DFT results

| Crystal | Symmetry | Theory | Formation energy per atom [eV per atom] |
|---|---|---|---|
| C2Cl2MgO4 | No. 5 | r²SCAN+rVV10 | -1.57 |